Ca₂Pd₂In in C2/c
functional: r2SCAN
formation energy: -0.77 eV/atom

BaSbF in Imm2
functional: rev-vdW-DF2
net magnetic moment μ: 0.00 Bohr magnetons per atom

NaGeAs in R3m, temperature: 300, doping: 20
functional: scattering in proportion to the density of states in r2SCAN with spin-orbit coupling
Seebeck coefficient α with DOS-proportional scattering at an n-type carrier density of 10²⁰ cm⁻³ and 300 K: -86 μV K⁻¹
Seebeck coefficient at room temperature and a hole concentration of 10²⁰ cm⁻³ (scattering rate proportional to the DOS): 121 μV K⁻¹

Na₅AgTe₃ in I4̄m2, element: Ag
functional: PBEsol, harmonic
lowest zone-centre optic phonon wavenumber calculated with PBEsol (negative when imaginary): 42 1/cm
highest Γ-point phonon frequency without LO-TO splitting (PBEsol): 197 1/cm
lowest phonon frequency at cell-doubling q-points (PBEsol, negative if imaginary): 24 1/cm
largest imaginary phonon frequency from PBEsol (shown as negative, 0 if none): 0 1/cm
maximum lattice vibrational frequency at the PBEsol level: 202 1/cm
centroid of the PBEsol phonon density of states: 115 1/cm

CaNiCu₄ in P6̄m2
functional: r2SCAN
atomic volume: 14.3 Å3/atom

ZnSnTeO6 in P312
functional: a calculation of effective masses (r2SCAN on HSE06's structure, without spin-orbit coupling)
average effective mass of holes: 3.84 m_0
electron DOS mass: 0.26 m_0
lightest principal electron mass: 0.26 m_0
maximum directional electron effective mass: 0.29 m_0
energy of the next band above the CBM at the same k-point, relative to the CBM: 4.38 eV
DOS effective mass m_d* for holes: 12.72 m_0

K3SbTe4 in I-43m
functional: HSE06
calculated band gap: 1.01 eV

Ni₃CdH in Pm3̄m
functional: r2SCAN
net magnetic moment μ: 0.15 Bohr magnetons per atom

ordered TlI₀.₂₅Cl₀.₇₅ in Im3̄m
functional: r2SCAN, of the electrons alone
refractive index anisotropy (Δn): 0.000
optical index n: 2.364

LiAgMgS₂ in P3m1
functional: r2SCAN
formation energy: -1.09 eV/atom

BaIn2W2O8 in R-3m
functional: r2SCAN
net magnetic moment μ: 0.00 Bohr magnetons per atom

NaBa3S3Br in R3m
functional: HSE06
calculated min. direct gap: 3.18 eV

ordered CsI₂.₅Br₀.₅ in Cm
functional: r2SCAN+rVV10
D_calc: 4.44 g/cm^3
decomposition energy ΔE_d (compound minus competing phases): 70 meV atom⁻¹
energy of cohesion: 2.23 eV/atom

La₂Hg₂Cd₁₂Zn₃ in R3̄m
functional: PBEsol, Reuss's bound at 300 K
PBEsol-calculated K_Reuss at room temperature: 63.8 GPa

LiBa₂AgTe₄ in P4̄m2
functional: r2SCAN
minimum plasma frequency over polarization directions: 0.07 eV
solar absorptance of a flat surface: 56 %
quasi-static Q_LSPR (−ε_1/ε_2) at 633 nm: 0.00
optical reflectivity at a wavelength of 633 nm: 17 %
visible light transmittance of a film 10 nm thick: 85 %

Ba₃SbN in R3m, element: Ba
functional: r2SCAN+rVV10, harmonic
r2SCAN frequency of the lowest optical mode at Γ (negative values denote imaginary frequencies): 31 1/cm
ω_max(Γ) (r2SCAN, no LO-TO splitting): 207 1/cm
lowest wavenumber of the cell-doubling phonons calculated with r2SCAN (negative if imaginary): -2 1/cm
maximum phonon frequency (r2SCAN): 394 1/cm